rhombohedral HfTiNi$_{2}$Si$_{2}$ in R3m, rhombohedral, under biaxial strain of -1.5% in the (0001) plane, other dimensions fixed
functional: DFT-PBEsol
remark: doubtful: two programs disagree under PBEsol
E$_{strain}$: 8.993 meV per atom

rhombohedral Mg$_{2}$ZrPbO$_{6}$ in R3, rhombohedral, under biaxial strain of +3% in the (0001) plane, other dimensions fixed
functional: DFT (r2SCAN)
electron effective mass: 0.55 m_e

tetragonal V$_{5}$Ru$_{2}$Fe in I4/mmm, tetragonal, ε_[001] = +2%, uniaxial
functional: DFT (r2SCAN)
density of states within about 0.2 eV of the Fermi energy: 0.734 states/eV per atom
E$_{strain}$: 5.755 meV per atom
uniaxial stress (tension positive): 7.293 GPa

PbSbSe₂I in C2/m, at 4.5 GPa
functional: DFT (r2SCAN)
electron effective mass: 0.25 m_e

CaCuSb2 in P4/nmm
functional: DFT-PBEsol
volume per atom: 22.9 Å^3/atom

tetragonal Ti$_{5}$Mo$_{3}$ in P4/mmm, tetragonal
functional: DFT (r2SCAN)
a-axis lattice constant: 3.222 Å
c-axis lattice parameter: 12.54 Å
ρ$_{calc}$: 6.725 g/cc
avg. NN distance r$_{NN}$: 2.683 Å
d$_{min}$(Ti–first shell): 2.646 Å
largest Ti–ligand distance in the first coordination shell: 3.313 Å

rhombohedral RuCo$_{3}$Ag in R3m, rhombohedral
functional: MACE-MPA-0 (machine-learned potential)
formation energy: 0.28 eV atom⁻¹

SrCuO2 in Cmcm
functional: hybrid DFT (HSE06)
remark: doubtful: it includes the strain energy of another functional's geometry
formation energy: -1.56 eV atom⁻¹